PBE0-D3(BJ) predicts that the gas-phase reaction ZnMe(NHiPr) → ZnMe(NH2) + propene (remark: not checked against measurements) has a ΔH(298 K) of reaction of 72.5 kJ/mol and a reaction entropy ΔSr (298 K, 1 bar) of 165 J/(mol K). HSE06 on r2SCAN geometries gives boron-doped silicon (Fd-3m) with a substitutional dopant concentration of 3.9×10²⁰ cm⁻³ (0.781 at.%) (non-SOC calculation, ordered array of neutral impurities, host at its undoped r2SCAN lattice constants) (remark: not checked against measurements) a ΔE_VBM (doped minus undoped, host cores aligned) of 0.061 eV, a Bloch character retained by the valence band edge of 99 %, a B character of the VBM of 1.3 %, a CBM energy of the doped crystal relative to the pristine CBM, after alignment at the host cores of 0.035 eV, a remaining spectral weight at the bottom of the conduction band of 100 % and a fraction of the conduction band edge state on boron of 0.2 %. r2SCAN + T-matrix gives Sb on Al's site in wurtzite AlN in P63mc (neutral) (remark: not checked against measurements) a resonant frequency of phonon–defect scattering of 2.7 THz. transition-state theory on optB88-vdW//r2SCAN+rVV10 gives the reaction SiPh(OMe)3 → SiPh(OMe)2* + OMe* (SiPh(OMe)3 = trimethoxy(phenyl)silane) on clean molybdenum (110) surface (in-plane cell area 1.12 nm², pressure of the gas 10 Pa) (remark: r2SCAN+rVV10 missed its lab check on sticking probabilities; crowded by its periodic images; the product can fall back, so it assumes a further step that takes 1 s) a log10 of the net rate per site in s⁻¹ at 150 °C, for this reaction in the absence of competing ones of 4.3, a log10 of the net rate per site in s⁻¹ at 250 °C, for this reaction in the absence of competing ones of 4.1, a log10 of the net rate per site in s⁻¹ at 350 °C, for this reaction in the absence of competing ones of 3.8 and a log10 of the net rate per site in s⁻¹ at 450 °C, for this reaction in the absence of competing ones of 3.3. r2SCAN+SOC + Boltzmann transport with a constant mean free path gives Hf3Cu4Si2 in P-62m (structure optimized with r2SCAN) (remark: the same calculation in r2SCAN missed its lab check; the mean Hall coefficient's sign depends on the scattering that is assumed) an ordinary low-field Hall coefficient RH for B ∥ a at 295 K (negative for electrons) of -5.53 ×10⁻¹⁰ m³/C, a low-field ordinary RH (295 K, H ∥ c) of 6.92 ×10⁻¹⁰ m³/C and an orientationally averaged weak-field ordinary Hall coefficient at 295 K of -1.38 ×10⁻¹⁰ m³/C. CCSD(T)//PBE0-D3(BJ) predicts that the gas-phase reaction Zr(OEt)4 + NH3 → Zr(NH2)(OEt)3 + EtOH (remark: not checked against measurements) has a ΔH(298 K) of reaction of 81.3 kJ/mol. HSE06 gives a Si dangling bond (backed by two Ge and one O) with Sb in place of the Si near the interface of HfO2/SiO2 on Si0.75Ge0.25(001) strained to Si (0.4 Å inside Si0.75Ge0.25 from its lower (001) interface with SiO2 (interface 4)) (remark: one site in one model; shallow levels aren't counted) a stable charge state across the Si0.75Ge0.25 band gap of 0.00 e. HSE06 (relaxed in HSE06) + transition-state theory with r2SCAN prefactors gives O-vacancy defect in amorphous Ga2O3 (180-atom model no. 1) (remark: a learned potential made the glass; not checked against measurements) an activation energy for defect diffusion (charge +2, 100–400 °C) of 2.06 eV and a lg(D0 / cm² s⁻¹), charge state +2, Arrhenius fit over 100–400 °C of -0.3. r2SCAN+rVV10 predicts that a gain peak (mostly the antisymmetric deformation of CH3 bonded to N; the lower in wavenumber of 2 such) in the infrared difference spectrum (after less before, reacting groups only, field normal to the surface, 20 cm-1 line width) of the step Si-H* + Hf(NEtMe)4 → Si-Hf(NEtMe)3* + HNEtMe on H-terminated Si(111) (one H per surface Si atom) (lateral cell size 1.2 nm²) (remark: the product may have lower forms) has a harmonic vibrational wavenumber ν̃ of 1439 cm⁻¹. ωB97M-V//r2SCAN+rVV10 gives the etch step *OH + *OH → *O + H2O(g) (H2O forming from OH and a neighbouring OH; once the site has reacted with 2 HBr) on bare tetragonal SrTiO3(001), SrO-ended (1.21 nm² cell) (remark: not checked against measurements; the initial surface may have a lower form) an overall reaction energy to the desorbed products of 1.47 eV. RPBE//rev-vdW-DF2 gives the surface reaction SiCl3F(ads) → SiCl2F(ads) + Cl(ads) on C49-TiSi2(021) with Si termination (lattice parameters a < c < b) (remark: not checked against measurements) a reaction energy with each species adsorbed separately of -0.66 eV. transition-state theory on optB88-vdW//r2SCAN+rVV10 predicts that the reaction N-H* + PCl3 → N-PCl2* + HCl on amorphous Si3N4 with 4.3 NH2 and 4.3 NH per nm² (1.16 nm² cell, gas at 10 Pa) (remark: not checked against measurements; its edge-sharing tetrahedra may be unusually reactive; one patch of a glass that a learned potential made; the adsorbed by-product has given its proton to another atom; the slab has a lower form) has an Arrhenius desorption energy E_des of the gaseous product, T = 250 °C of 1.14 eV and a log10[k_des(product) (s⁻¹)] at 250 °C of 5.2. LAK on r2SCAN geometries predicts that an O atom (bonded to 1 In and 2 Ga; 2.64 Å from the defect) at an O vacancy holding one H (charge -1; as H on metal; the missing O was bonded to 2 In and 2 Ga; nearest metals Ga at 2.1 Å, In at 2.4 Å, Ga at 2.4 Å, In at 2.8 Å and In at 3.2 Å) in amorphous InGaZnO4 quenched at 270 K/ps (remark: such values missed their lab check; a learned potential made the glass; it may ionize in a larger cell; metals trap two of the electrons, and in HSE06 such forms are almost never as stable as charge +1; includes a lasting rearrangement of the glass) has a NQCC C_Q for ¹⁷O of 4.74 MHz. HSE06+rVV10 on r2SCAN+rVV10 geometries predicts that one Pt atom on unsupported monolayer h-BN with a four-atom pore (one B and its three neighbours missing) (relaxed adsorbed position, 68 atoms per periodic cell of the sheet) has an ε_HOMO relative to E_vac on the atom's side of -5.67 eV and an energy of the lowest unoccupied state referenced to the atom-side vacuum level of -1.94 eV. r2SCAN predicts that an In atom (bonded to 5 O; 3.37 Å from the defect) at an O vacancy (charge +2; the missing O was bonded to 3 In and 1 Ga; nearest metals In at 2.0 Å, In at 2.4 Å, In at 2.7 Å, Ga at 2.9 Å and In at 3.2 Å) in amorphous In-Ga-Zn oxide (In:Ga:Zn = 4:2:3) (remark: such values missed their lab check, which had only other elements; a learned potential made the glass) has a ¹¹⁵In C_Q of -254 MHz and a quadrupolar asymmetry parameter ηQ of 0.39. PBE0-D3(BJ) gives the gas-phase reaction Mg(OEt)2 → Mg(OEt) + OEt a Mg-L bond length in the reactant (L = leaving ligand, bound through O) of 1.758 Å, a Σ(Wiberg-Mayer bond orders) to the leaving ligand of 0.31, a k_rel (relaxed force constant) of the bond undergoing dissociation of 351 N/m, a q_Bader(LG), reactant (LG = leaving group) of -0.88 e and an electronic dissociation energy to frozen fragments of 380 kJ/mol. CCSD(T)//PBE0-D3(BJ) predicts that the gas-phase reaction SrCp2 + HF → SrCpF + CpH (remark: not checked against measurements) has a ΔH(298 K) of reaction of 8.8 kJ/mol. r2SCAN + Landauer transport predicts that the Σ17 (410)[001] symmetric tilt grain boundary in fluorite CoSi2 (remark: this method missed its lab check on pure metals' clean boundaries; a lower structure may exist) has an areal resistance of 1.75 fΩ m², a mean probability of electron backscattering at the interface of 58.1 % and a Landauer conductance per unit area of 0.3326 ×10¹⁵ S/m². transition-state theory on ωB97M-V//r2SCAN+rVV10 predicts that the ligand transfer F* + Zn(C2H5)2 → C2H5* + ZnF(C2H5), which hands C2H5 to a top Hf atom (originally bonded to 5 F and 3 O) on fluorinated monoclinic HfO2(-111), with 18.3 F per nm² (1.31 nm² cell) (remark: r2SCAN+rVV10 missed its lab check on barriers; a higher saddle may lie on the way; the products lie above the transition state; the starting site has a lower form; the surface is metastable, as it has a lower form) has a log10 of the rate per empty site in s⁻¹ for gas-phase reactant at 1 Torr crossing the barrier at 150 °C of 3.4, a log10 of the rate per empty site in s⁻¹ for gas-phase reactant at 1 Torr crossing the barrier at 250 °C of 2.9, a log10 of the rate per empty site in s⁻¹ for gas-phase reactant at 1 Torr crossing the barrier at 350 °C of 2.5, a log10 of the rate constant (s⁻¹) from the adsorbed state at 150 °C of 9.0, a log10 of the rate constant (s⁻¹) from the adsorbed state at 250 °C of 9.6 and a log10 of the rate constant (s⁻¹) from the adsorbed state at 350 °C of 10.1. r2SCAN-D4//PBE0-D3(BJ) predicts that the gas-phase reaction SiH3(NEt2) + H2O → SiH3(OH) + HNEt2 (remark: not checked against measurements; the barrier from the reactants' complex may be much higher) has a single-step enthalpy barrier at 298 K from separated reactants of 49.9 kJ/mol. PBEsol (partly with r2SCAN force constants) + T-matrix and Boltzmann transport gives interstitial Ni in 4H-SiC in P63mc (4H polytype, neutral, 1e20 defects/cm³, averaged over directions) (remark: the same calculation in r2SCAN missed its lab check; from a small supercell, whose images affect the defect strongly) a relative lowering of the 300 K lattice thermal conductivity of 57 % and an increase in thermal resistivity at 300 K of 3.1 m K/kW. RPBE ΔSCF on r2SCAN+rVV10 geometries gives an O atom (in OS; bonded to S, and to Si of the surface) of reacted SOCl2 (split into OS (on Ni and Si) and 2 × Cl (on Si)) on bare Pnma-NiSi(010) (shortest cell edge along b) (coverage 0.89 × 10¹⁴ cm⁻²) (remark: its lab check passed, but had no case like this; the thin slab distorts; the surface is metastable, as it has a lower form; other products may be lower) an O 1s binding energy (referenced to the Fermi level, calibrated to one measured line) of 530.90 eV. r2SCAN+rVV10 gives a free-standing ZrO2 slab (parent phase: tetragonal P42/nmc, orientation: (101), cation layers: 5) (reference cell for hkl: 3.6 × 3.6 × 5.2 Å, adsorbate loading per face: 1 NH3 per 45 Å²) (remark: not checked against measurements; sensitive to the arrangement of H) an abs. face-to-face vacuum-level offset of 0.01 eV and an ionisation energy minus that of the adsorbate-free film (taken from the bulk valence band edge, mean of both sides) of -1.44 eV. a collision-limit estimate on CCSD(T)//PBE0-D3(BJ) predicts that the gas-phase reaction TiCl3(SH) → TiCl3 + SH (remark: not checked against measurements) has a log10 of an upper bound on the high-pressure rate constant in s⁻¹ at 200 °C of -13.0, a log10 of an upper bound on the high-pressure rate constant in s⁻¹ at 300 °C of -7.8 and a log10 of an upper bound on the high-pressure rate constant in s⁻¹ at 400 °C of -4.1. r2SCAN gives the 24 In atoms in amorphous In-Ga-Zn oxide (In:Ga:Zn = 2:1:3) (defect-free, quenched sample 1) (remark: not checked against measurements; a learned potential made the glass) a standard deviation of the initial-state In 1s core-level shift across atoms of 0.32 eV, a minimum initial-state In 1s binding energy shift relative to the mean of -0.93 eV and an initial-state EB,max − ⟨EB⟩ for the In 1s level of these atoms of 0.60 eV. ωB97M-V//ωB97X-D3(BJ) gives gaseous SnF4(py) (name: tetrafluoro(pyridine)tin) an energy of the optimised cation (weakly bound fragments) relative to the cation at the neutral geometry of -0.65 eV and a ΔE for anion relaxation from the neutral equilibrium structure of -0.62 eV. LAK on r2SCAN geometries predicts that a Ga atom (bonded to 4 O at 1.79 to 1.90 Å) (the lower in coupling of 2 such) in amorphous indium gallium zinc oxide with an atomic ratio of In:Ga:Zn = 1:2:1 (quenched structure 1, no defects) (remark: such values missed their lab check; a learned potential made the glass; the sign means little, as η is near 1) has a ⁷¹Ga C_Q of 17.7 MHz. rev-vdW-DF2 predicts that adsorbed Rh(C2H4) on the Si-terminated (011) surface of MnP-type RhSi (axis convention b < a < c) has a smallest bond length between Rh of the adsorbate and Si of the surface of 2.26 Å, a nearest-neighbor distance from adsorbate Rh to surface Rh of 2.71 Å, a longest Rh-C bond length in the adsorbate of 2.17 Å, an intra-adsorbate C–H bond length of 1.09 Å and an adsorbate C–C bond length of 1.40 Å. HSE06 (relaxed in HSE06) predicts that F on O's site in amorphous In-Ga-Zn oxide (In:Ga:Zn = 2:2:1) (at an O site originally bonded to Ga at 1.88 Å, Ga at 1.93 Å, In at 2.13 Å, Fermi level at the conduction band minimum, against ½F2 and ½O2) (remark: a learned potential made the glass; not checked against measurements; one site in one model) has an E_f (q = -1) of 0.70 eV. r2SCAN-D4//ωB97X-D3(BJ) gives the reaction CoF2(NH2)(g) + e⁻ → CoF(NH2)⁺(g) + F⁻(g) + e⁻ (remark: not checked against measurements; a ground state's spin is unsure) a 0 K thermochemical limit for the reaction of 9.65 eV. optB88-vdW//rev-vdW-DF2 predicts that loss of one H atom from adsorbed CH3NH2 to the surface, forming CH3NH* and H*, on Si-terminated TaSi2(10-12) (remark: not checked against measurements) has a reaction energy with each species adsorbed separately of -0.73 eV. r2SCAN+rVV10 gives wurtzite GaN with Zn on 8.33% of the cation sites and Si on 8.33% of the cation sites (stress-free, one quasi-random Ga40Zn4Si4N48 cell) a mass density of 5.941 g cm⁻³, an effective polar phonon wavenumber perpendicular to c of 551 cm⁻¹ and an effective polar optical phonon frequency parallel to the c axis of 528 cm⁻¹.